Computed values

Calculations on FeCo2Ni [P4/mmm] (on the lattice of FePt2Ni) with PBEsol yield a net moment of 1.74 μB/atom.
With PBE, we obtain for ordered Hf0.5Ti0.5Si2 [F222] a lattice constant a of 4.941 Å, a lattice constant b of 8.472 Å, a lattice constant c of 8.752 Å, a density of 6.141 g/cm³, a mean distance to the nearest neighbour of 2.594 Å and a shortest distance from Si to its first shell of neighbours of 2.577 Å.
Calculations on Si2GeO6 [C222] with PBEsol (remark: doubtful) yield a hole mass (harmonic mean over directions) of 3.016 m_e.
With PW91, we obtain for PbTaGe2 [P-4m2] a theoretical band gap of 0.00 eV.
With optB86b-vdW, we obtain for NbTaTiC3 [P3m1] ((10-10) biaxial strain, ε = +2.25%) a density of states within about 0.2 eV of the Fermi level of 0.328 states/eV per atom.
Calculations on a sheet of VWSe4 (+4% biaxial strain in its plane) with LDA yield a net moment of 0.00 μB/atom.
With MACE-MPA-0 (machine-learned potential), we obtain for SnHfSrBaO6 [F-43m] a volume of 14.3 Å³/atom.
With PW91, we obtain for Al5NiTi2 [P2] a density of states within about 0.2 eV of the Fermi level of 0.612 states/eV per atom.
With PBEsol, we obtain for ordered Zr0.5Hf0.5N [P4/mmm] an energy of formation of -1.91 eV/atom.
With PET-OMat-S+D3(BJ) (machine-learned potential), we obtain for Zn2SeTe [Pm] (-2.25% biaxial strain in the (001) plane, other dimensions held) an energy relative to the unstrained cell of 10.97 meV/atom and a mean in-plane stress, positive in tension of -3.265 GPa.
Calculations on Sn3Zn3Pt4 [P2/m] with PET-OMAD-S (machine-learned potential) yield an energy of formation of -0.43 eV/atom.
Calculations on ordered Ga0.5Al0.5P [P3m1] with PBEsol (remark: without LO-TO splitting) yield a top optical phonon of 436 cm-1.
With PBEsol, we obtain for Nb2ScYO8 [P2] (+1.5% biaxial (001) strain at constant perpendicular cell length) a mean distance to the nearest neighbour of 1.959 Å, a shortest distance from Y to its first shell of neighbours of 2.220 Å and a longest distance from Y to its first shell of neighbours of 2.644 Å.
With GFN1-xTB (tight binding), we obtain for WMoS2Se2 [P-6m2] (+0.5% biaxial strain in the (0001) plane) (remark: doubtful: it relaxed to a cell whose proportions differ from the given one's by over 8%; without LO-TO splitting) a top optical phonon of 395 cm-1.
Calculations on Ni3FeMn2 [Pmmm] ([010]–[100] shear strain: +6.75%) with PBEsol yield a spin polarisation near the Fermi level of -21.87 %, a largest spin moment on one atom of 3.266 μB, an energy relative to the unstrained cell of 19.36 meV/atom and a shear stress of 8.000 GPa.
Calculations on ordered K0.5Li0.5Te [P63/mmc] (P = 1.5 GPa) with HSE06 yield a theoretical smallest direct gap of 0.599 eV.
With BLYP, we obtain for ordered HgS0.5Se0.5 [Amm2] a density of states within about 0.2 eV of the Fermi level of 0.336 states/eV per atom and a mean Fermi velocity of 5.055 10⁵ m/s.
With PBEsol, we obtain for ordered Hf0.5Ti0.5O2 [Pmn21] (-1.5% uniaxial strain parallel to [010]) a mean electron mass of 1.02 m_e.
With LDA, we obtain for Al2GaN3 [Immm] a mean electron mass of 0.38 m_e.
With PET-OMAD-S (machine-learned potential), we obtain for TiO2 [P3221] (+1.6% biaxial (0001) strain at constant perpendicular cell length) a lowest optical phonon at the zone centre (negative if imaginary) of 69.28 cm⁻¹.
With PBE, we obtain for MnSrSi2 [I4/mmm] (P = 2 GPa) a volume of 20.6 Å³/atom.
With PET-OMAD-S (machine-learned potential), we obtain for B5AsSb4 [R3m] a shear modulus (Hill average) of 71.54 GPa, a Young's modulus (Hill average) of 174.3 GPa, an elastic constant C11 of 206.4 GPa, an elastic constant C12 of 51.67 GPa, an elastic constant C13 of 47.01 GPa and an elastic constant C33 of 223.5 GPa.
With PBE, we obtain for an isolated sheet of Ga3Au3S2Se4 (remark: doubtful) a work function of 4.76 eV.
With PBEsol, we obtain for WMoO6 [Amm2] (+3.6% shear strain between [100] and [010]) an energy relative to the unstrained cell of 3.494 meV/atom and a shear stress of 2.222 GPa.